Computed values

Calculations on AgCuAl<sub>2</sub>Te<sub>4</sub> (I-42m) with HSEsol yield a calculated band gap of 1.40 eV.

Calculations on HoIn<sub>3</sub> (Pm-3m) with PBEsol+SOC yield a calculated band gap of 0.00 eV.